Calculations on Sc_Mg-V_Mg in periclase (magnesium oxide) (charge state 0, total spin 1/2, point group approx. Cs) with r2SCAN on HSE06 geometries (remark: HSE06, which gave the structure, may spread the hole too far) yield a net spin on all the Mg atoms of -0.02 electrons, a net spin on all the O atoms of 1.02 electrons and a net spin on all the Sc atoms of 0.00 electrons.